We ran r2SCAN+rVV10 on hexagonal GdNHBr (P6_3mc, hexagonal) and found that its effective hole mass parallel to the ab plane is 1.6 m₀ and its hole effective mass along [001] is 4.0 m₀. When tetragonal Sr2AgAu4Al3 (P-4m2, tetragonal) is calculated with r²SCAN, the ωp is 5.11 eV, the rms band velocity at the Fermi level is 7.16 ×10⁵ m/s, the bulk resistivity × electron mean free path is 14.2 ×10⁻¹⁶ Ω m², the lowest free-carrier plasma energy is 3.96 eV, the largest intraband plasma frequency is 5.59 eV and the product of resistivity and electron mean free path along the most favourable axis is 11.6 ×10⁻¹⁶ Ω m². When monoclinic C7H6AgF3N4O3S (P2_1, monoclinic) is calculated with r2SCAN+rVV10, the calculated smallest valence-to-conduction band separation at the same k-point is 3.97 eV. We ran HSE06 on triclinic C16H13Cl2P (P-1, triclinic) and found that its calculated smallest valence-to-conduction band separation at the same k-point is 2.78 eV and its calculated band gap with SOC is 2.78 eV.